Simulation summary

[PBEsol+DMFT] LaMo2Si2C [P4/mmm], +0.8% uniaxial strain along [110]: maximum PM-phase persistent d-shell moment = 0.117 μB, maximum short-time (τ = 0) d-shell moment = 1.724 μB, quasiparticle mass renormalization = 1.111
[PBEsol+DMFT] CoCrTa2 [Fm-3m], cell parameters taken from Ta2CrRu: maximum PM-phase persistent d-shell moment = 0.750 μB, maximum short-time (τ = 0) d-shell moment = 1.795 μB, quasiparticle mass renormalization = 1.943
[PBEsol+DMFT] CuFeN [P4/nmm], at 12 GPa: maximum PM-phase persistent d-shell moment = 2.959 μB, maximum short-time (τ = 0) d-shell moment = 3.220 μB
[PBEsol+DMFT] WNbSe3Te [P3m1]: maximum PM-phase persistent d-shell moment = 0.284 μB, maximum short-time (τ = 0) d-shell moment = 1.735 μB, quasiparticle mass renormalization = 1.150
[PBEsol+DMFT] Hf2VS2Se4 [C2], cell parameters taken from SnHf2S2Se4: maximum PM-phase persistent d-shell moment = 1.268 μB, maximum short-time (τ = 0) d-shell moment = 2.023 μB, quasiparticle mass renormalization = 2.187
[PBEsol+DMFT] SnIrCoMn [Pmmm]: maximum PM-phase persistent d-shell moment = 3.568 μB, maximum short-time (τ = 0) d-shell moment = 3.721 μB
[PBEsol+DMFT] Ni2LuP2 [P-3m1]: maximum PM-phase persistent d-shell moment = 0.083 μB, maximum short-time (τ = 0) d-shell moment = 1.025 μB, quasiparticle mass renormalization = 1.217
[PBEsol+DMFT] CrB3 [R-3m], cell parameters taken from ReB3: maximum PM-phase persistent d-shell moment = 0.372 μB, maximum short-time (τ = 0) d-shell moment = 1.997 μB